DFT results

r²SCAN predicts that an O atom (neighbours Ga at 1.86 Å (which has 4 O), Ga at 1.88 Å (3 O), In at 2.15 Å (5 O); 2.36 Å from the defect) at an O vacancy (charge +1; the missing O was bonded to 2 In and 1 Ga; nearest metals Ga at 1.7 Å, In at 2.3 Å, In at 2.3 Å, Ga at 3.3 Å and Zn at 3.3 Å) in low-density a-InGaZnO4 model with ρ = 4.75 g·cm⁻³ (remark: not checked against measurements; a learned potential made the glass; this form is never the stable one in HSE06) has an isotropic ¹⁷O hyperfine coupling of -124 MHz, a principal ¹⁷O hyperfine value (smallest in size) of -116 MHz, a principal ¹⁷O hyperfine value (middle in size) of -117 MHz and a principal ¹⁷O hyperfine value (largest in size) of -137 MHz.
rev-vdW-DF2//PBE0-D3(BJ) gives the gas-phase reaction Al(CH3CH(CH2)CH3)2F → AlF + CH3CH(CH3)CH2CH2CH(CH3)CH3 (remark: not checked against measurements) a reaction enthalpy at 298 K of 64.7 kJ/mol.
scalar-relativistic Hartree-Fock gives an isolated pair of neutral C and Sr atoms (lowest electronic state found, spin-unrestricted) (remark: unlike r2SCAN's) a net number of unpaired spins (0.4 Å apart) of 2, a net number of unpaired spins (0.45 Å apart) of 2 and a net number of unpaired spins (1.8 Å apart) of 4.
transition-state theory on r2SCAN+rVV10 gives the reaction MoCl5 → MoCl4* + Cl* at a full inhibitor layer of dichlorodimethylsilane (bound by SiMe2Cl2 → SiC2H6* + 2 Cl*; 2.0 per nm²), less one molecule per cell, on bare W(110) (1.48 nm² cell, gas at 10 Pa) (remark: not checked against measurements; from a constrained structure, not a true saddle; the inhibitors move aside, over an unknown barrier; the product can fall back, so it assumes a further step that takes 1 s; with estimated vibrations) a log10 of the net rate per site in s⁻¹, ignoring competing reactions (250 °C) of -2.0, a log10 of the net rate per site in s⁻¹, ignoring competing reactions (400 °C) of -1.4 and a log10 of the net rate per site in s⁻¹, ignoring competing reactions (550 °C) of -0.9.
LAK ΔSCF on r2SCAN geometries gives an O atom (bonded to 3 Al at 1.76 to 1.80 Å; bonded to the added Al; 2.0 Å into the amorphous Al2O3 from the electrode's outer plane) at Al on Ta's site (0.3 Å outside the electrode's outer plane) in a stack of amorphous Al2O3 between TaN(001) electrodes with 4.8 more O per nm² (remark: atoms' shifts narrowly missed their lab check; one small model of the interface; the stack has a lower, rebuilt form; the oxide's binding energies are probably too high) a core-level O 1s binding energy (from the Fermi level, calibrated to one measured line) of 532.58 eV.
HISS + one-dimensional multiphonon theory with HSE06 coupling predicts that platinum at a substitutional site in diamond cubic Si (Fd-3m) (net spin 1 μB at charge +1 and 0 μB at charge 0) (remark: the spin is unsure; the carrier changes its orbital on the way; such values missed their lab check badly, and real capture can be far faster) has a direct multiphonon capture cross-section at 300 K (hole capture at charge 0) of 4.7e-16 cm².
ωB97M-V//r2SCAN+rVV10 gives the etch step ClF3(g) → ClF2 (on 1 O) + F (on 1 Mo) (ClF3 breaking its Cl-F bond) on bare alpha-MoO3(010) (1.29 nm² cell) (remark: not checked against measurements; the slab may be too thin) an activation barrier (from the adsorbed state) of 0.82 eV, a transition-state energy (relative to the separated reactants) of 0.47 eV, a reverse barrier of 0.16 eV and an overall barrier (largest rise from any state to a later one) of 0.82 eV.
r2SCAN-D4//ωB97X-D3(BJ) predicts that H⁻ production by DEA to gas-phase SiH3(NiPr2) with SiH2(NiPr2) as the neutral fragment (remark: not checked against measurements) has a thermochemical threshold energy at 0 K of 2.88 eV.
r2SCAN molecular dynamics gives a knocked-on nitrogen atom in hexagonal AlN (P63mc) (wurtzite structure, bonded to 4 Al, 192-atom cell at 0 K, kicked about 3° off [10-10], 59° from pointing at a bonded neighbour, on a line that passes 0.5 Å from the Al atom 3.6 Å ahead, one trajectory after a recoil of 15.7 eV) a distance of the struck atom from its site (at 27.25 fs) of 2.40 Å, a distance of the struck atom from its site (at 39.06 fs) of 2.57 Å, a distance of the struck atom from its site (at 58.83 fs) of 2.49 Å, a distance of the struck atom from its site (at 88.91 fs) of 2.79 Å, a distance of the struck atom from its site (at 132.01 fs) of 3.06 Å and a distance of the struck atom from its site (at 196.1 fs) of 2.99 Å.
ωB97X-D3(BJ) predicts that gaseous FeI2(CO)4⁺ (doublet, rearranged, cation of: tetracarbonyldiiodoiron) has a Hirshfeld charge on the Fe atom of -0.01 e, a Hirshfeld charge on each I atom of 0.17 e, a Hirshfeld spin population on the Fe atom of 0.03 and a Hirshfeld spin population on each I atom of 0.48.
rev-vdW-DF2 gives the reaction Ti(N(CH3)2)(NH2)(Cp)* + H* → Ti(NH2)(Cp)* + HN(CH3)2* on N/Ti-terminated TiN(100) (remark: the saddle is only one stage's, and another may be higher; DFT didn't follow the whole path) a Ti-N distance in the transition state (breaking bond) of 2.19 Å, a N-H distance in the transition state (forming bond) of 1.39 Å, a magnitude of the transition state's imaginary frequency (rigid slab) of 1290 cm-1, a net Bader charge on the adsorbate in the transition state of 0.23 e and a zero-point correction to the forward barrier of 0.02 eV.
transition-state theory on r2SCAN+rVV10 (no better than guessing on published processes) predicts that the initial uptake of MoO2Cl2 after the inhibitor 3-hexyne (100 Pa; a layer with a one-molecule gap in each cell wherever it stays) on clean Co(0001) vs. amorphous HfO2 with 6.7 OH/nm² (precursor at 10 Pa) (remark: this method missed its lab check on sticking probabilities; first steps on ideal surfaces, not a film's selectivity; one patch of a glass that a learned potential made; this approach missed its lab check on selectivity; uptake on Co(0001) may be too high) has a log10 of the uptake rate on Co(0001) over that on HfO2 (250 °C) of 0.0 and a log10 of the uptake rate on Co(0001) over that on HfO2 (400 °C) of 0.0.
r²SCAN predicts that Ag on Zn's site next to a vacancy of O in wurtzite ZnO (P63mc) (charge -1) has a Bader charge of Zn (mean over 3 atoms 2.1 Å from the defect's centre) of 1.01 e, a Bader charge of O (mean over 3 atoms 2.8 Å from the defect's centre) of -1.25 e, a Bader charge of Zn (one atom 3.1 Å from the defect's centre) of 1.26 e, a Bader charge of O (one atom 3.1 Å from the defect's centre) of -1.27 e, a Bader charge of O (mean over 3 atoms 3.3 Å from the defect's centre) of -1.27 e and a Bader charge of Zn (one atom 3.5 Å from the defect's centre) of 1.27 e.
rev-vdW-DF2 gives the cleavage of adsorbed SiN(C(CH3)(NCH3))(CH3) into surface-bound N,N'-dimethylacetamidinate and Si* on the (111) face of rhodium (Me-amd: N,N'-dimethylacetamidinate) a N-Si distance in the transition state (breaking bond) of 2.43 Å, a magnitude of the transition state's imaginary frequency (rigid slab) of 146 cm-1, a net Bader charge on the adsorbate in the transition state of 0.53 e and a zero-point correction to the forward barrier of -0.04 eV.
DD-RSH-CAM predicts that a zirconium-on-aluminum substitution in alpha-Al2O3 (R-3c) (remark: this method missed its lab check) has a highest stable charge of 1 e and a lowest stable charge of -3 e.
rev-vdW-DF2 predicts that SiCl4 adsorbed on Ru/Si-terminated CsCl-type RuSi(110) has a longest Cl-Si bond length within the adsorbate of 2.05 Å.
r²SCAN gives vacancy-mediated indium diffusion in tetragonal CuAl2 (I4/mcm) (on Al's site, paired with a vacancy of Al) (remark: not checked against measurements) a solute-vacancy binding energy (positive if they attract) of 0.36 eV.
r²SCAN predicts that F at the (11-21)[1-100] symmetric tilt grain boundary in hcp Ru (substituting for Ru 0.7 Å from the boundary plane, one solute atom per 0.84 nm²) (remark: this method missed its lab check) has a segregation energy from a substitutional site in bulk Ru (negative if bound) of -1.14 eV.
PBE0-D3(BJ)//ωB97X-D3(BJ) predicts that the gas-phase ion-pair formation e⁻ + AlBr3(OMe2) → AlBr2(OMe2)⁺ + Br⁻ + e⁻ (remark: not checked against measurements) has a thermochemical threshold energy at 0 K of 7.11 eV.
r2SCAN-D4//ωB97X-D3(BJ) gives electron-impact cracking of GeCl3I gas to GeCl3⁺ + I + 2e⁻ (remark: not checked against measurements) a thermochemical threshold energy at 0 K of 11.03 eV.
HSE06-D3(BJ)//r2SCAN+rVV10 predicts that the reaction AsH3(g) → AsH2* + H* (dissociative adsorption) at the two atoms of one dimer (bare Ge and bare Ge) on otherwise H-terminated Si(001)-(2×1) (2.36 nm² cell) (remark: not checked against measurements) has an adsorption energy before reaction (negative if bound) of -0.94 eV and a reaction energy (from the separated reactants to the product) of -2.14 eV.
a collision-limit estimate on ωB97M(2)//PBE0-D3(BJ) with Lindemann falloff gives the gas-phase reaction Rh(EtCp)(chd) → Rh(EtCp) + chd (chd: 1,3-cyclohexadiene) (remark: not checked against measurements; the products need a change of spin) a log10 of an upper bound on the rate constant in s⁻¹ (300 °C, in 100 Pa of N2) of -13.0.
r2SCAN+rVV10//rev-vdW-DF2 gives the elementary step SiH2* → SiH* + H* at the Ni/Si-terminated (111) surface of NiSi (remark: the same calculation in rev-vdW-DF2 missed its lab check; the saddle has no imaginary mode on a rigid slab; the surface itself rearranges) an activation barrier from the adsorbed reactant of 0.25 eV.
r2SCAN-D4//ωB97X-D3(BJ) predicts that gaseous YCl3 (name: yttrium trichloride) (remark: not checked against measurements) has a vertical ionization energy of 10.68 eV, an adiabatic ionization energy of 10.32 eV, a vertical electron affinity of 1.50 eV, an adiabatic electron affinity of 1.59 eV and an anion vertical detachment energy of 1.72 eV.